Computed values

(Mg, W)-codoped w-AlN with Mg on 6.25% and W on 2.08% of cation sites, σ = 0, single SQS configuration, Al44Mg3WN48 by DFT-LDA => basal-plane static dielectric constant at fixed strain 8.45, ε33^S (static) 10.41
the gas-phase dissociative electron attachment e⁻ + AsH(OH) → AsH⁻ + OH by ωB97M-V//ωB97X-D3(BJ) (remark: not checked against measurements) => thermochemical reaction threshold ΔE(0 K) 2.22 eV
CH3C(CH2)C(CH2)CH2* → CH3C(CH)C(CH2)CH2* + H* on the Al-terminated RuAl(100) surface by optB88-vdW//rev-vdW-DF2 (remark: not checked against measurements) => reaction energy E_rxn, non-interacting separate adsorbates 0.49 eV
methylated amorphous SiO2 (a model of SiOCH), with 2.8 Si-CH3 and 1.4 OH per nm², bis(2,4-dimethylpentadienyl)ruthenium adsorbed on a full inhibitor layer of bis(dimethylamino)dimethylsilane (bound by SiMe2(NMe2)2 + H* → SiC4H12N* + C2H7N; 0.7 per nm²), 1.45 nm² cell by transition-state theory on HSE06-D3(BJ)//r2SCAN+rVV10 (remark: not checked against measurements; one patch of a glass that a learned potential made; the slab may have a lower form; with estimated vibrations) => Arrhenius activation energy of molecular desorption at 250 °C 0.70 eV, base-10 logarithm of the rate constant for desorption of the intact molecule in s⁻¹ at 150 °C 10.6, base-10 logarithm of the rate constant for desorption of the intact molecule in s⁻¹ at 250 °C 12.2